compound & symmetry & case & functional & result \\
\hline
monoclinic La$_6$Sb$_3$Se$_2$S & C2/m & - & r2SCAN & density of states within about 0.4 eV of the Fermi level 0.452 states/eV per atom \\
HfZr3Se6Te2 & P3m1 & +1.5% biaxial strain in the (0001) plane & HSE06+D3(BJ) & density of states within about 0.4 eV of the Fermi level 0.131 states/eV per atom; energy relative to the unstrained cell 4.053 meV/atom; mean in-plane stress, positive in tension 1.746 GPa \\
monoclinic Co$_2$Gd$_2$Si$_3$Ge$_3$ & C2 & - & r2SCAN & density of states within about 0.4 eV of the Fermi level 0.311 states/eV per atom; spin polarisation near the Fermi level -0.10 %; shear modulus (Hill average) 65.79 GPa; Young's modulus (Hill average) 166.3 GPa; highest zone-centre vibration of the computed cell 403.2 cm⁻¹; largest spin moment on one atom 7.061 μB \\
trigonal Ga$_6$N$_3$PAs$_2$ & P31m & - & HSE06 & density of states within about 0.4 eV of the Fermi level 0.070 states/eV per atom \\